DFT results

[r2SCAN meta-GGA] Ge1 Pt3 (R-3, rhombohedral): formation energy from the elements = -0.19 eV/atom